Simulation summary

binary-encounter-Bethe (BEB) theory on G0W0 levels//ωB97X-D3(BJ) gives gaseous SiH3(SH) (name: (sulfanyl)silane) (remark: not checked against measurements) a total electron-impact ionization cross section at 100 eV of 8.12 Å², a total electron-impact ionization cross section at 200 eV of 5.99 Å², a total electron-impact ionization cross section at 500 eV of 3.31 Å² and a total electron-impact ionization cross section at 1000 eV of 1.96 Å². binary-encounter-Bethe (BEB) theory on Hartree-Fock orbitals with an ωB97M-V threshold gives gaseous SbCl2(OSiMe3) (name: dichloro(trimethylsiloxo)antimony) (remark: not checked against measurements) a total electron-impact ionization cross section at 100 eV of 22.2 Å², a total electron-impact ionization cross section at 200 eV of 17.3 Å², a total electron-impact ionization cross section at 500 eV of 9.99 Å² and a total electron-impact ionization cross section at 1000 eV of 6.01 Å². binary-encounter-Bethe (BEB) theory on G0W0 levels//ωB97X-D3(BJ) predicts that gaseous Zr(O)H2 (name: dihydridooxozirconium) (remark: not checked against measurements) has a total electron-impact ionization cross section at 100 eV of 7.52 Å², a total electron-impact ionization cross section at 200 eV of 5.98 Å², a total electron-impact ionization cross section at 500 eV of 3.54 Å² and a total electron-impact ionization cross section at 1000 eV of 2.15 Å². binary-encounter-Bethe (BEB) theory on G0W0 levels//ωB97X-D3(BJ) gives gaseous ScCl2(SH) (name: dichloro(sulfanyl)scandium) (remark: not checked against measurements) a total electron-impact ionization cross section at 100 eV of 13.8 Å², a total electron-impact ionization cross section at 200 eV of 10.6 Å², a total electron-impact ionization cross section at 500 eV of 6.04 Å² and a total electron-impact ionization cross section at 1000 eV of 3.62 Å².